Relaxed structures from a DFT study of MoOCl4 adsorbed on Mo(321) precovered with 5.4 Al per nm²

They can include metastable forms and reference structures, such as a clean host or a free molecule. Learned potentials proposed many of the starting structures, and made any amorphous part.

A slab (Al6Cl4Mo67O), relaxed in rev-vdW-DF2 with the first 30 atoms held:
78
Lattice="9.9571 0 0 -1.9914 11.1768 0 0 0 25" pbc="T T F"
Mo 0 0 6
Mo 7.966 1.863 6
Mo 5.974 3.726 6
Mo 3.983 5.588 6
Mo 1.991 7.451 6
Mo 0 9.314 6
Mo 2.987 0.532 6.841
Mo 0.996 2.395 6.841
Mo 8.961 4.258 6.841
Mo 6.97 6.121 6.841
Mo 4.978 7.983 6.841
Mo 2.987 9.846 6.841
Mo 5.974 1.065 7.683
Mo 3.983 2.927 7.683
Mo 1.991 4.79 7.683
Mo 0 6.653 7.683
Mo 7.966 8.516 7.683
Mo 5.974 10.379 7.683
Mo 8.961 1.597 8.525
Mo 6.97 3.46 8.525
Mo 4.978 5.322 8.525
Mo 2.987 7.185 8.525
Mo 0.996 9.048 8.525
Mo -0.996 10.911 8.525
Mo 3.983 0.266 9.366
Mo 1.991 2.129 9.366
Mo 0 3.992 9.366
Mo 7.966 5.854 9.366
Mo 5.974 7.717 9.366
Mo 3.983 9.58 9.366
Mo 6.974 0.804 10.187
Mo 4.987 2.667 10.198
Mo 2.99 4.52 10.199
Mo 1 6.383 10.211
Mo -0.988 8.244 10.197
Mo 6.978 10.108 10.201
Mo 4.03 6.907 11.05
Mo 0.054 1.332 11.054
Mo 8.019 3.193 11.056
Mo 6.02 5.052 11.066
Mo 2.03 8.772 11.065
Mo 0.049 10.646 11.062
Mo 3.026 1.818 11.905
Mo 1.031 3.697 11.912
Mo -0.961 5.56 11.917
Mo 6.985 7.43 11.929
Mo 5.002 9.285 11.883
Mo 3.022 11.141 11.896
Mo 7.945 0.537 12.657
Mo 5.964 2.389 12.667
Mo 3.968 4.25 12.686
Mo 1.994 6.137 12.708
Mo -0.012 8.005 12.669
Mo 7.983 9.853 12.685
Mo 1.03 1.043 13.607
Mo 9.023 2.874 13.584
Mo 7.049 4.706 13.6
Mo 5.022 6.567 13.58
Mo 3.054 8.501 13.567
Mo 1.044 10.376 13.603
Mo 4.054 1.581 14.313
Mo 2.05 3.467 14.298
Mo 0.106 5.323 14.347
Mo 7.963 7.226 14.327
Mo 4.026 10.995 14.348
Mo 5.994 9.11 14.361
Al 0.902 7.881 15.113
Al 8.803 0.521 15.154
Al 6.792 2.294 15.184
Al 4.786 4.125 15.208
Al -1.086 9.873 15.198
Al 2.732 5.972 15.256
O 4.532 5.952 15.755
Cl 4.106 9.083 16.065
Cl 7.773 5.497 16.169
Mo 6.078 7.322 16.162
Cl 8.237 8.727 17.085
Cl 5.658 7.269 18.493

A slab (Al6Cl4Mo67O), relaxed in rev-vdW-DF2 with the first 30 atoms held:
78
Lattice="9.9571 0 0 -1.9914 11.1768 0 0 0 25" pbc="T T F"
Mo 0 0 6
Mo 7.966 1.863 6
Mo 5.974 3.726 6
Mo 3.983 5.588 6
Mo 1.991 7.451 6
Mo 0 9.314 6
Mo 2.987 0.532 6.841
Mo 0.996 2.395 6.841
Mo 8.961 4.258 6.841
Mo 6.97 6.121 6.841
Mo 4.978 7.983 6.841
Mo 2.987 9.846 6.841
Mo 5.974 1.065 7.683
Mo 3.983 2.927 7.683
Mo 1.991 4.79 7.683
Mo 0 6.653 7.683
Mo 7.966 8.516 7.683
Mo 5.974 10.379 7.683
Mo 8.961 1.597 8.525
Mo 6.97 3.46 8.525
Mo 4.978 5.322 8.525
Mo 2.987 7.185 8.525
Mo 0.996 9.048 8.525
Mo -0.996 10.911 8.525
Mo 3.983 0.266 9.366
Mo 1.991 2.129 9.366
Mo 0 3.992 9.366
Mo 7.966 5.854 9.366
Mo 5.974 7.717 9.366
Mo 3.983 9.58 9.366
Mo 6.978 0.801 10.198
Mo 4.991 2.67 10.208
Mo 3 4.52 10.2
Mo 0.996 6.377 10.193
Mo -0.996 8.237 10.186
Mo 6.975 10.117 10.198
Mo 0.055 1.333 11.049
Mo 0.054 10.643 11.043
Mo 8.015 3.196 11.058
Mo 6.02 5.05 11.068
Mo 4.036 6.912 11.063
Mo 2.029 8.781 11.051
Mo 3.038 1.823 11.892
Mo 1.037 3.711 11.908
Mo -0.986 5.578 11.927
Mo 4.992 9.283 11.909
Mo 3.013 11.132 11.887
Mo 6.98 7.441 11.958
Mo 1.98 6.146 12.637
Mo -0.014 7.993 12.645
Mo 8.004 9.864 12.637
Mo 7.953 0.544 12.692
Mo 5.972 2.389 12.681
Mo 3.982 4.263 12.733
Mo 1.085 1.042 13.559
Mo 9.027 2.866 13.556
Mo 5 6.575 13.58
Mo 3.049 8.492 13.614
Mo 1.059 10.332 13.59
Mo 7.017 4.699 13.661
Mo 4.066 1.531 14.299
Mo 2.049 3.456 14.283
Mo 0.063 5.338 14.326
Mo 7.886 7.313 14.407
Mo 6.096 9.242 14.416
Mo 3.999 10.957 14.378
Al 8.957 0.615 15.194
Al 6.839 2.228 15.172
Al 0.725 7.931 15.155
Al -1.142 9.841 15.184
Al 4.768 3.996 15.277
Al 2.559 5.865 15.287
O 3.85 7.151 15.281
Cl 8.129 5.375 15.954
Mo 5.705 7.523 16.12
Cl 4.577 9.706 16.536
Cl 4.933 5.07 17.266
Cl 7.018 7.821 17.996

A slab (Al6Cl4Mo67O), relaxed in rev-vdW-DF2 with the first 30 atoms held:
78
Lattice="9.9571 0 0 -1.9914 11.1768 0 0 0 25" pbc="T T F"
Mo 0 0 6
Mo 7.966 1.863 6
Mo 5.974 3.726 6
Mo 3.983 5.588 6
Mo 1.991 7.451 6
Mo 0 9.314 6
Mo 2.987 0.532 6.841
Mo 0.996 2.395 6.841
Mo 8.961 4.258 6.841
Mo 6.97 6.121 6.841
Mo 4.978 7.983 6.841
Mo 2.987 9.846 6.841
Mo 5.974 1.065 7.683
Mo 3.983 2.927 7.683
Mo 1.991 4.79 7.683
Mo 0 6.653 7.683
Mo 7.966 8.516 7.683
Mo 5.974 10.379 7.683
Mo 8.961 1.597 8.525
Mo 6.97 3.46 8.525
Mo 4.978 5.322 8.525
Mo 2.987 7.185 8.525
Mo 0.996 9.048 8.525
Mo -0.996 10.911 8.525
Mo 3.983 0.266 9.366
Mo 1.991 2.129 9.366
Mo 0 3.992 9.366
Mo 7.966 5.854 9.366
Mo 5.974 7.717 9.366
Mo 3.983 9.58 9.366
Mo 6.971 0.793 10.203
Mo 4.98 2.652 10.205
Mo 2.996 4.513 10.199
Mo 1.005 6.395 10.193
Mo -0.987 8.251 10.19
Mo 6.965 10.111 10.193
Mo 0.046 1.32 11.062
Mo 8.006 3.175 11.055
Mo 6.027 5.044 11.052
Mo 4.035 6.915 11.055
Mo 2.035 8.774 11.055
Mo 0.045 10.638 11.059
Mo 1.023 3.678 11.879
Mo -0.947 5.554 11.879
Mo 7.003 7.418 11.899
Mo 4.993 9.319 11.918
Mo 3.015 11.163 11.947
Mo 3.002 1.817 11.951
Mo 7.961 0.553 12.705
Mo 5.966 2.391 12.685
Mo 3.969 4.264 12.688
Mo 1.983 6.11 12.662
Mo -0.024 7.981 12.711
Mo 7.948 9.867 12.663
Mo 7.041 4.78 13.549
Mo 1.022 1.011 13.64
Mo 9.012 2.906 13.558
Mo 5.017 6.646 13.558
Mo 3.041 8.487 13.582
Mo 1.001 10.295 13.583
Mo 7.993 7.158 14.249
Mo 2.011 3.575 14.333
Mo 0.082 5.317 14.292
Mo 6.028 9.101 14.286
Mo 4.001 1.611 14.389
Mo 4.017 10.887 14.494
Al 4.971 4.29 15.138
Al 6.878 2.381 15.178
Al 2.884 6.059 15.18
Al 0.921 7.819 15.166
Al -1.266 9.671 15.168
Al 8.734 0.482 15.29
O 0.552 0.268 15.792
Mo 2.693 0.134 16.159
Cl 2.754 2.541 16.447
Cl 3.063 10.77 16.78
Cl 0.146 8.887 17.076
Cl 2.318 0.362 18.532

A slab (Al6Cl4Mo67O), relaxed in rev-vdW-DF2 with the first 30 atoms held:
78
Lattice="9.9571 0 0 -1.9914 11.1768 0 0 0 25" pbc="T T F"
Mo 0 0 6
Mo 7.966 1.863 6
Mo 5.974 3.726 6
Mo 3.983 5.588 6
Mo 1.991 7.451 6
Mo 0 9.314 6
Mo 2.987 0.532 6.841
Mo 0.996 2.395 6.841
Mo 8.961 4.258 6.841
Mo 6.97 6.121 6.841
Mo 4.978 7.983 6.841
Mo 2.987 9.846 6.841
Mo 5.974 1.065 7.683
Mo 3.983 2.927 7.683
Mo 1.991 4.79 7.683
Mo 0 6.653 7.683
Mo 7.966 8.516 7.683
Mo 5.974 10.379 7.683
Mo 8.961 1.597 8.525
Mo 6.97 3.46 8.525
Mo 4.978 5.322 8.525
Mo 2.987 7.185 8.525
Mo 0.996 9.048 8.525
Mo -0.996 10.911 8.525
Mo 3.983 0.266 9.366
Mo 1.991 2.129 9.366
Mo 0 3.992 9.366
Mo 7.966 5.854 9.366
Mo 5.974 7.717 9.366
Mo 3.983 9.58 9.366
Mo 6.977 0.804 10.198
Mo 4.991 2.671 10.208
Mo 2.998 4.522 10.203
Mo 0.995 6.377 10.204
Mo -0.994 8.238 10.182
Mo 6.974 10.117 10.198
Mo 0.054 10.645 11.039
Mo 0.051 1.334 11.05
Mo 8.016 3.204 11.066
Mo 6.022 5.047 11.068
Mo 4.036 6.913 11.058
Mo 2.033 8.776 11.055
Mo 3.039 1.819 11.887
Mo 1.036 3.705 11.914
Mo -0.989 5.578 11.926
Mo 6.987 7.444 11.946
Mo 5.001 9.287 11.91
Mo 3.019 11.128 11.886
Mo -0.008 8.016 12.646
Mo 8.004 9.868 12.635
Mo 7.955 0.55 12.692
Mo 5.972 2.389 12.682
Mo 3.975 4.26 12.734
Mo 1.963 6.14 12.683
Mo 4.993 6.579 13.544
Mo 1.07 1.043 13.555
Mo 9.01 2.904 13.58
Mo 3.056 8.497 13.603
Mo 1.059 10.331 13.591
Mo 7.014 4.717 13.674
Mo 4.055 1.515 14.29
Mo 2.031 3.429 14.263
Mo 0.117 5.376 14.319
Mo 7.931 7.3 14.37
Mo 6.116 9.243 14.434
Mo 4.018 10.959 14.377
Al 8.948 0.615 15.196
Al 6.839 2.238 15.187
Al 4.762 3.927 15.239
O 3.887 7.152 15.242
Al 0.735 7.926 15.17
Al -1.142 9.836 15.184
Al 2.61 5.849 15.404
Cl 7.498 5.577 16.101
Mo 5.775 7.474 16.096
Cl 4.518 9.648 16.503
Cl 4.091 4.991 17.224
Cl 6.87 7.951 18.088
